Simulation summary

V2Mo3Cr4 in P-3m1, #164, (10-10) surface, d_slab = 10.9 Å / PBEsol / work function 4.1 eV